formula, space group, system, functional, result
Ti2WGe2Si4, "C222, orthorhombic", -, GGA-PBEsol, lowest optical-branch frequency at the BZ center (negative for an imaginary mode) 120.3 cm⁻¹; electron-phonon coupling strength λ 0.241; electron mean free path (EMFP) at room temperature 14.08 nm
ordered Ag2ZnIn0.5Ga0.5, "Cmmm, orthorhombic", uniaxially strained by +1.5% along [001], r²SCAN, lowest optical-branch frequency at the BZ center (negative for an imaginary mode) 12.46 cm⁻¹
BeO, "P4_2/mnm, tetragonal", uniaxially strained by +2% along [110], GGA-PBEsol, lowest optical-branch frequency at the BZ center (negative for an imaginary mode) 184.2 cm⁻¹
Ca2MgO3, "P-3m1, trigonal", -, rigid-ion Morse (force field), lowest optical-branch frequency at the BZ center (negative for an imaginary mode) 158.8 cm⁻¹